First-principles data

Task: estimate the ωB97M-V//ωB97X-D3(BJ) result for ion-pair production in the gas phase (e + SiF2I2 → SiFI2⁺ + F⁻ + e) (remark: not checked against measurements).
Answer: thermodynamic threshold energy at 0 K 10.66 eV

Task: estimate the CCSD(T)//ωB97X-D3(BJ) result for the gas-phase dissociation ZrCpH2 → ZrH2 + Cp (remark: not checked against measurements).
Answer: bond dissociation energy (BDE) at 0 K 4.86 eV

Task: estimate the RPBE on r²SCAN+rVV10 geometries result for a shorted Hf$_{0.5}$Zr$_{0.5}$O$_{2}$-based FeCAP (Pca21 phase, (111) orientation) with VN(111) electrodes terminated by vanadium (ordered alloy, 6 cation layers thick, VN (NaCl structure) strained to the film's in-plane lattice, single-domain state, abrupt interfaces, polarization zero at cubic fluorite) (remark: not checked against measurements; the electrode is strained by up to 6.9%; an electrode reconstructed).
Answer: out-of-plane E-field in the film (negative if depolarizing) -0.6 MV/cm

Task: estimate the optB88-vdW//rev-vdW-DF2 result for CO* → C* + O* on Al/Ir-terminated IrAl(110) (remark: not checked against measurements).
Answer: ΔE$_{rxn}$ (species adsorbed separately) 1.40 eV

Task: estimate the LAK on r²SCAN geometries result for an In atom (neighbours O at 2.10, 2.12, 2.28, 2.32 and 2.34 Å; H at 1.82 Å; nearest metal In at 3.15 Å; 1.81 Å from the defect) at an O vacancy holding one H (charge -1; as H on metal; the missing O was bonded to 3 In and 1 Ga; nearest metals In at 1.8 Å, In at 2.4 Å, Ga at 2.6 Å, In at 3.5 Å and In at 3.6 Å) in amorphous 2:1:1 indium-gallium-zinc oxide (remark: such values missed their lab check, which had only other elements; a learned potential made the glass; it may ionize in a larger cell; metals trap two of the electrons, and in HSE06 such forms are almost never as stable as charge +1; includes a lasting rearrangement of the glass).
Answer: ¹¹⁵In NQCC (C_Q) -283 MHz and EFG tensor asymmetry 0.87

Task: estimate the harmonic transition-state theory on r²SCAN+rVV10//rev-vdW-DF2 result for the loss of one H atom from adsorbed N2H4 to the Mo(110) surface, leaving NH2NH* and H*, at a fluorine precoverage of 7.1 atoms per nm² (lateral cell area: 1.12 nm²) (remark: the same calculation in rev-vdW-DF2 missed its lab check on clean surfaces' barriers; the layer rearranges into a higher form than its reference, and a lower one may exist; any barrier to entering the layer is left out).
Answer: log₁₀ of the reaction probability per gas-surface collision at 300 °C, without blocking by the layer 0.0

Task: estimate the PBE0-D3(BJ)//ωB97X-D3(BJ) result for the gas-phase dissociation InMe3(NH3) → InMe2(NH3) + CH3 (remark: not checked against measurements).
Answer: bond dissociation energy (BDE) at 0 K 2.72 eV

Task: estimate the r²SCAN+rVV10 result for GaEt3 adsorbed on bare β-Ga2O3(010) (0.73 intact molecules per nm²) (remark: the surface is metastable, as it has a lower form; at best metastable, as a reacted form is lower in r2SCAN+rVV10).
Answer: net Bader charge of the adsorbate 0.16 e and vacuum level shift ΔE$_{vac}$ due to adsorption -0.63 eV

Q: What does r²SCAN+rVV10 give for atomic Cl on rutile GeO$_{2}$(110) with no coadsorbates (adsorbate density 0.93 nm^-2)?
A: The shortest Cl-Ge bond length between adsorbate and surface is 2.35 Å.

Task: estimate the DFT (LDA) result for zinc- and zirconium-codoped wurtzite GaN, with 16.7% and 16.7% of cation sites occupied, respectively ((0001) film, -2% epitaxial strain, one Ga$_{32}$Zn$_{8}$Zr$_{8}$N$_{48}$ SQS supercell) (remark: not checked against measurements).
Answer: open-circuit LA velocity along c, v$_{L}$^D 7.20 km/s

Q: What does optB88-vdW//rev-vdW-DF2 give for Ru(10$\bar{1}$1) with adsorbed CH$_{2}$CO (remark: the same calculation in rev-vdW-DF2 missed its lab check on binding energies)?
A: The Gibbs free energy change on adsorption (harmonic) at 200 °C and 10 Pa is -1.10 eV, the Gibbs free energy change on adsorption (harmonic) at 300 °C and 10 Pa is -0.82 eV and the Gibbs free energy change on adsorption (harmonic) at 400 °C and 10 Pa is -0.54 eV.

Task: estimate the DFT (r2SCAN) result for F on O's site next to a vacancy of O in HfSiO4 (space group I41/amd) (charge +1, C1 symmetry, atom: the defect's F, with 1 Si and 2 Hf as neighbours).
Answer: highest single-atom vibrational wavenumber with all other atoms frozen 462 cm-1, Einstein-oscillator wavenumber ν̃_E for one atom vibrating along its second-stiffest axis in an otherwise rigid lattice 290 cm-1 and lowest vibrational wavenumber from the single-atom partial Hessian (all other atoms frozen) 218 cm-1

Q: What does r²SCAN+rVV10//rev-vdW-DF2 give for the reaction Al(CH3)BrCl* → Al(CH3)Cl* + Br* on Al-terminated Al3Ta(110) (remark: this method puts whole depositions too far uphill)?
A: The ΔE$_{rxn}$ (species adsorbed separately) is 0.45 eV.

Q: What does HSE06 on r²SCAN geometries give for a Zn atom (bonded to 5 O; 3.89 Å from the defect) at an O vacancy holding two H (charge 0; as two H on metals; the missing O was bonded to 3 Zn; nearest metals Zn at 1.6 Å, Zn at 2.1 Å, Zn at 2.3 Å, Zn at 3.1 Å and In at 3.7 Å) in amorphous InGaZnO$_{4}$ cooled from the melt at 270 K/ps (remark: such values missed their lab check; a learned potential made the glass)?
A: The QCC C_Q for Zn-67 is -9.7 MHz.

Q: What does ωB97X-D3(BJ) give for gaseous Ru(allyl) (name: (allyl)ruthenium)?
A: The net Hirshfeld charge on the Ru atom is 0.30 e, the q$_{Hirshfeld}$(allyl) is -0.30 e, the unpaired spin population on ruthenium from Hirshfeld analysis is 1.01 and the Hirshfeld spin population on the allyl ligand is -0.01.

Q: What does TASK give for B2 CuPd (space group Pm$\bar{3}$m) (remark: not checked against measurements)?
A: The ballistic conductance per unit area across the (001) plane is 0.762 ×10¹⁵ S/m², the ballistic conductance per unit area across the (110) plane is 0.661 ×10¹⁵ S/m², the ballistic conductance per unit area across the (111) plane is 0.693 ×10¹⁵ S/m² and the direction-averaged specific Sharvin conductance is 0.701 ×10¹⁵ S/m².

Q: What does DFT (r2SCAN) give for the fcc Ag Σ9 (114)[1$\bar{1}$0] symmetric tilt GB (remark: not checked against measurements; a lower structure may exist; may depend on the cell's size)?
A: The work of separation is 1.84 J/m^2.

Q: What does DFT-PBEsol give for Ti at the Ru/TiN coincidence phase boundary, (0001) plane of Ru against the N-terminated (111) plane of TiN (one impurity atom per 1.01 nm², near-coincidence match of 16:13 surface cells, in-plane rotation 13.9°, misfit accommodated by straining TiN 0.3% and 0.3%) (remark: not checked against measurements; an idealized interface, with no sites tried inside the TiN)?
A: The minimum segregation energy over all sites, relative to a substitutional site in bulk Ru (negative if bound) is -2.30 eV.

Task: estimate the DFT-PBEsol result for Al$_{3}$Ni (space group Pnma) (remark: not checked against measurements).
Answer: ballistic conductance per unit area across the (001) plane 0.492 ×10¹⁵ S/m², ballistic conductance per unit area across the (100) plane 0.439 ×10¹⁵ S/m², ballistic conductance per unit area across the (010) plane 0.563 ×10¹⁵ S/m², ballistic conductance per unit area across the (110) plane 0.506 ×10¹⁵ S/m², ballistic conductance per unit area across the (101) plane 0.475 ×10¹⁵ S/m² and ballistic conductance per unit area across the (011) plane 0.508 ×10¹⁵ S/m²

Task: estimate the DFT (LDA) result for anatase-type TiO$_{2}$ with 2 substitutional W and 1 vacancy, all on the Ti sublattice, per 8-formula-unit cell (lowest-energy configuration found, relaxed to zero stress, space group P2, parent anatase axes with a ≤ b, single domain at 0 K and constant strain) (remark: the same calculation in r2SCAN+rVV10 missed its lab check).
Answer: smallest principal static dielectric constant ε$_{s}$,min 17.9, intermediate principal static dielectric constant 47.1 and largest principal static dielectric constant 57.1

Q: What does r²SCAN-D4//ωB97X-D3(BJ) give for the gas-phase ion-pair formation e⁻ + Ru(CO)(NH3) → Ru(NH3)⁻ (as loosely held pieces) + CO⁺ + e⁻ (remark: not checked against measurements)?
A: The thermodynamic threshold energy at 0 K is 16.41 eV.

Task: estimate the rev-vdW-DF2//r²SCAN+rVV10 result for the reaction Si-H* + MgCp2 → Si-Mg(C5H5)* + CpH (ligand exchange on a hydrogen-ended surface) on H/Si(111) at a coverage of one H on each first-layer Si (slab area 1.15 nm² per cell) (remark: not checked against measurements).
Answer: ΔE$_{ads}$ of the pre-reaction complex (negative when bound) -0.39 eV, E$_{rxn}$ (non-interacting reactants to non-interacting products) 0.49 eV, net energy change for adsorption plus surface reaction, starting from separated reactants and excluding product desorption 0.11 eV and energy cost of releasing the product molecule from the surface into the gas phase 0.39 eV

Task: estimate the r²SCAN-D4/SMD//B3LYP-D4 result for the splitting of the Ti–N bond of Ti(OH)$_{3}$-NHTi(OH)$_{3}$ (a molecular model of the oxidised surface of titanium nitride) on reaction with H$_{3}$PO$_{4}$ in water (microsolvated by 3 extra waters, 1 mol/L etchant, metal binds the entering ligand first) (remark: this method missed its lab check; the metal has fewer neighbors than in many solids, so may react far more easily than its film; the metal may hold too few waters; ωB97M-V's barriers on metals are below measured ones; forms with a further bridge, which can be much lower, were left out).
Answer: overall free-energy barrier ΔG‡ (25 °C, largest climb from the reactants or any earlier minimum) 36.8 kJ mol⁻¹ and common logarithm of the transition-state theory (TST) rate per bond per second in 1 molar etchant at 25 °C 6.4

Task: estimate the transition-state theory on ωB97M-V//PBE0-D3(BJ) with Lindemann falloff result for the gas-phase reaction CH2F2 → CHF + HF (remark: this method missed its lab check on main-group rates; the saddle lies below the separated products).
Answer: log10 k(T, p) in s⁻¹ for T = 300 °C, p = 100 Pa, bath gas N$_{2}$ -16.8

Q: What does transition-state theory on HSE06-D3(BJ)//r²SCAN+rVV10 give for tetrakis(dimethylamido)zirconium adsorbed on a full inhibitor layer of (dimethylamino)trimethylsilane (bound by SiMe3(NMe2) + H* → SiC3H9* + C2H7N; 2.8 per nm²), less one molecule per cell, on amorphous SiO$_{2}$ with 4.1 OH per 100 Å² of surface (simulation cell cross-section 1.45 nm²) (remark: not checked against measurements; one patch of a glass that a learned potential made; the slab has a lower form; with estimated vibrations)?
A: The activation energy of non-dissociative desorption at 250 °C (Arrhenius) is 0.73 eV, the log10(k$_{des}$/s⁻¹) for molecular desorption at 150 °C is 10.2, the log10(k$_{des}$/s⁻¹) for molecular desorption at 250 °C is 11.9 and the log10(k$_{des}$/s⁻¹) for molecular desorption at 350 °C is 13.1.

Q: What does r²SCAN + Landauer transport give for the asymmetric 40.5° grain boundary (5 -14 3)/(-5 -13 6) (Σ23) in bcc W (remark: this method missed its lab check)?
A: The RA is 1.53 fΩ m², the average electron reflection coefficient, incident from the (5 $\bar{1}$4 3) grain is 57.1 %, the average electron reflection coefficient, incident from the ($\bar{5}$ $\bar{1}$3 6) grain is 56.1 % and the Landauer–Büttiker conductance per unit area is 0.3695 ×10¹⁵ S/m².

Task: estimate the r²SCAN on r²SCAN+rVV10 geometries result for a surface Cu atom (bonded to O; 1.2 Å below the surface's top heavy atom; one of 4 alike) of bare Cu2O(111) (remark: another termination may be more stable; the surface is metastable, as it has a lower form).
Answer: Bader effective charge of copper in the ground state 0.31 e and QTAIM charge of Cu in the presence of the core hole, including the hole's charge 0.80 e

Q: What does ωB97M-V/SMD//B3LYP-D4 with no outer waters give for the [TiO(H$_{2}$P$_{2}$O$_{7}$)(H$_{2}$O)$_{3}$] species in an aqueous medium (distorted octahedral, singlet, ligand bound by 2 phosphoryl O, protonated at phosphoryl O ×2; ligand, in any protonation state: pyrophosphate)?
A: The HOMO energy level (E$_{HOMO}$) is -11.109 eV, the energy of the lowest unoccupied molecular orbital (which may be diffuse) is 0.355 eV, the ΔG$_{solv}$ (implicit solvent) is -363.1 kJ mol⁻¹ and the electric dipole moment (μ) is 29.20 D.

Task: estimate the ωB97M-V without VV10//ωB97X-D3(BJ) result for gaseous HfF4(AsH3) (name: (arsine)tetrafluorohafnium) (remark: not checked against measurements).
Answer: static isotropic electronic polarizability α$_{iso}$ 10.1 Å³

Q: What does collision-limit rate theory on ωB97M-V//ωB97X-D3(BJ) give for the gas-phase ligand exchange Ni(CH2CHCH2)Cp + AlCl3 → NiCpCl + Al(CH2CHCH2)Cl2 (remark: not checked against measurements; no saddle was found, and the real rate may be far lower; needs a change of spin, so may be far slower)?
A: The log10 of an upper bound on the reaction probability per collision (100 °C, triplet path, high-pressure limit) is -6.4, the log10 of an upper bound on the reaction probability per collision (200 °C, triplet path, high-pressure limit) is -4.7, the log10 of an upper bound on the reaction probability per collision (300 °C, triplet path, high-pressure limit) is -3.7 and the log10 of an upper bound on the reaction probability per collision (400 °C, triplet path, high-pressure limit) is -2.9.

Q: What does r²SCAN on HSE06 geometries give for C on O's site next to a vacancy of O in HfO2 (space group Pca21) (charge -1, spin 1/2, on the O site with 3 Hf at a mean 2.10 Å and the O site with 4 Hf at a mean 2.18 Å, about C1 symmetry, nucleus: O with 3 Hf at 2.03 to 2.15 Å, 3.24 Å from the atom with the most spin) (remark: this charge is never the stable one; the electron may be partly the host's own)?
A: The nuclear quadrupole coupling constant of ¹⁷O is 1.40 MHz and the Voronoi spin population of the atom is 0.047 electrons.

Q: What does LAK on r²SCAN geometries give for an In atom (neighbours O at 2.04, 2.11, 2.12, 2.15 and 2.26 Å; nearest metal Ga at 2.93 Å; 4.78 Å from the defect) at an O vacancy (charge +1; the missing O was bonded to 2 In and 1 Zn; nearest metals In at 2.1 Å, In at 2.3 Å, Zn at 2.3 Å, In at 3.0 Å and In at 3.2 Å) in amorphous In-Ga-Zn oxide (In:Ga:Zn = 2:1:3) (remark: not checked against measurements; a learned potential made the glass; the isotropic part lacks core polarization; this form is never the stable one in HSE06)?
A: The isotropic hyperfine constant A$_{iso}$ of ¹¹⁵In is 117 MHz, the principal value of A(¹¹⁵In) with the smallest magnitude is 114 MHz, the intermediate-magnitude principal value of the ¹¹⁵In hyperfine tensor is 114 MHz and the ¹¹⁵In HFCC (largest-magnitude principal component) is 124 MHz.